First-principles data

At the PET-MAD-S 1.6 (machine-learned potential) level, Zr3Mo3Bi2 (R32) (-3% biaxial strain in the (0001) plane) shows an energy relative to the unstrained structure of 31.42 meV per atom and a mean in-plane normal stress in the tension-positive convention of -9.113 GPa.
According to PBEsol, LiLaIn6 (P4/mmm, no. 123) (+1% axial strain in the [110] direction) (remark: doubtful: the k-mesh, or the interpolation on it, may be too coarse) has an energy relative to the unstrained structure of 0.086 meV per atom and a σ (uniaxial, tension positive) of 0.315 GPa.
At the MACE-MPA-0 (machine-learned potential) level, MgTiS3 (P1) (+2.25% shear strain between [100] and [010]) shows an energy relative to the unstrained structure of 1.000 meV per atom and a τ_shear of 0.703 GPa.
According to CHGNet 0.3.0 (machine-learned potential), Ni3In2Bi2 (C2/m, no. 12) (+1.5% biaxial strain parallel to (100)) has an energy relative to the unstrained structure of 1.631 meV per atom and a mean in-plane normal stress in the tension-positive convention of 0.794 GPa.
At the PET-OMAD-S (machine-learned potential) level, CdSb (Pbca, no. 61) (+1.5% biaxial strain parallel to (001)) shows an energy relative to the unstrained structure of 3.076 meV per atom and a mean in-plane normal stress in the tension-positive convention of 1.123 GPa.
At the rigid-ion Morse (force field) level, ordered Ge0.5Si0.5O2 (P2_1/c, no. 14) (under uniaxial strain of +2.25% in the [001] direction, other dimensions fixed) shows an energy relative to the unstrained structure of 6.230 meV per atom and a σ (uniaxial, tension positive) of 9.731 GPa.
According to MACE-MPA-0 (machine-learned potential), MgAl2 (Fd-3m) (-0.75% biaxial strain in the (001) plane) has an energy relative to the unstrained structure of 0.506 meV per atom and a mean in-plane normal stress in the tension-positive convention of -0.579 GPa.
At the PBE level, InGa3P4 (Cm) (+2.4% biaxial strain in the (100) plane) shows an energy relative to the unstrained structure of 12.42 meV per atom and a mean in-plane normal stress in the tension-positive convention of 3.539 GPa.
According to MACE-MPA-0 (machine-learned potential), Hg4MgSeTe4 (I-4) (+1.5% uniaxial strain along [110]) has an energy relative to the unstrained structure of 0.749 meV per atom and a σ (uniaxial, tension positive) of 0.461 GPa.
At the LDA level, Ba8NBi4F (C2/m) (+1% uniaxial strain along [001], other dimensions held) shows an energy relative to the unstrained structure of 0.773 meV per atom and a σ (uniaxial, tension positive) of 0.692 GPa.
At the rigid-ion Morse (force field) level, SrCaTiO4 (I4mm, no. 107) (-1% biaxial strain parallel to (001)) shows an energy relative to the unstrained structure of 1.767 meV per atom and a mean in-plane normal stress in the tension-positive convention of -2.204 GPa.
At the SevenNet-l3i5 (machine-learned potential) level, GaAlNP (Pmm2) (+2% biaxial strain in the (001) plane) shows an energy relative to the unstrained structure of 3.366 meV per atom and a mean in-plane normal stress in the tension-positive convention of 1.750 GPa.
According to PBE, Co2AlBi (P2_1, no. 4) (-0.5% axial strain in the [010] direction) has an energy relative to the unstrained structure of 0.155 meV per atom and a σ (uniaxial, tension positive) of -0.652 GPa.
According to PBEsol, ordered Sc0.75In0.25N (P4/mmm, no. 123) (+1% axial strain in the [100] direction) has an energy relative to the unstrained structure of 1.222 meV per atom and a σ (uniaxial, tension positive) of 3.533 GPa.
At the LDA level, In4TeSe2S (Fmm2) (-4.5% biaxial strain in the (001) plane) shows an energy relative to the unstrained structure of 28.17 meV per atom and a mean in-plane normal stress in the tension-positive convention of -4.159 GPa.
According to MEAM (force field), MnFeCo2 (P4mm, no. 99) (+0.5% axial strain in the [100] direction) has an energy relative to the unstrained structure of 0.147 meV per atom and a σ (uniaxial, tension positive) of 0.824 GPa.
At the PBE level, PdPt2Te3 (Cmc2_1, no. 36) (+2% biaxial strain parallel to (001)) (remark: doubtful) shows an energy relative to the unstrained structure of 8.870 meV per atom.
According to Stillinger-Weber (force field), zinc-blende ZnS (-3.6% (001) biaxial strain, out-of-plane dimension fixed) has an energy relative to the unstrained structure of 41.44 meV per atom and a mean in-plane normal stress in the tension-positive convention of -12.01 GPa.
According to SevenNet-0+D3(BJ) (machine-learned potential), HfSn3S3Se5 (Pm, no. 6) (-0.75% biaxial strain parallel to (001)) has an energy relative to the unstrained structure of 0.905 meV per atom and a mean in-plane normal stress in the tension-positive convention of -0.810 GPa.
According to PBE, a nanosheet of Sb2Te3 (+1% in-plane biaxial strain) has an energy relative to the unstrained structure of 1.179 meV per atom and an average in-plane stress σ_2D (+ tensile, − compressive) of 0.717 N/m.
According to SevenNet-l3i5 (machine-learned potential), perovskite KMgH3 (+0.75% biaxial strain parallel to (001)) has an energy relative to the unstrained structure of 0.310 meV per atom and a mean in-plane normal stress in the tension-positive convention of 0.504 GPa.
At the PBEsol level, LaAlO3 (Imma, no. 74) (-1% biaxial strain parallel to (001)) shows an energy relative to the unstrained structure of 2.994 meV per atom and a mean in-plane normal stress in the tension-positive convention of -4.455 GPa.
At the PBEsol level, Sn3SeTe2 (P-3m1) (+2.4% biaxial strain in the (0001) plane, other dimensions held) shows an energy relative to the unstrained structure of 11.12 meV per atom and a mean in-plane normal stress in the tension-positive convention of 2.401 GPa.
According to LDA, InF3 (Pm-3m, no. 221) (-2% biaxial strain parallel to (110)) has an energy relative to the unstrained structure of 6.968 meV per atom and a mean in-plane normal stress in the tension-positive convention of -3.305 GPa.
According to PET-OMat-S+D3(BJ) (machine-learned potential), Y3InN4 (R-3m) (-1.2% biaxial strain in the (0001) plane) has an energy relative to the unstrained structure of 4.613 meV per atom and a mean in-plane normal stress in the tension-positive convention of -4.493 GPa.
According to PBEsol, Na4MoWO8 (F-43m, no. 216) (+2.4% axial strain in the [110] direction) has an energy relative to the unstrained structure of 1.554 meV per atom and a σ (uniaxial, tension positive) of 1.695 GPa.
According to PET-OMAD-S (machine-learned potential), Hf2TiNb3N6 (P3m1, no. 156) (under uniaxial strain of +3% in the [11-20] direction, other dimensions fixed) has an energy relative to the unstrained structure of 12.17 meV per atom and a σ (uniaxial, tension positive) of 11.63 GPa.
At the PET-MAD-S 1.6 (machine-learned potential) level, HgGeO3 (R32) (-3% biaxial strain in the (0001) plane, other dimensions held) shows an energy relative to the unstrained structure of 33.35 meV per atom and a mean in-plane normal stress in the tension-positive convention of -16.27 GPa.
According to PBEsol+D3, delafossite CuInO2 (R-3m) (-1.6% biaxial strain in the (11-20) plane) has an energy relative to the unstrained structure of 5.723 meV per atom and a mean in-plane normal stress in the tension-positive convention of -4.228 GPa.
According to PET-OMat-S (machine-learned potential), In4PAsSb2 (R3m, no. 160) (+4.5% shear, axes [1-100] and [0001]) has an energy relative to the unstrained structure of 3.908 meV per atom and a τ_shear of 0.873 GPa.
At the r2SCAN level, TiMo7 (C2/m, no. 12) (-2% axial strain in the [001] direction) (remark: doubtful) shows an energy relative to the unstrained structure of 4.998 meV per atom.
According to PBE, ordered AlAs0.5P0.5 (R3m, no. 160) (+1.5% (11-20) biaxial strain, out-of-plane dimension fixed) has an energy relative to the unstrained structure of 5.482 meV per atom and a mean in-plane normal stress in the tension-positive convention of 2.555 GPa.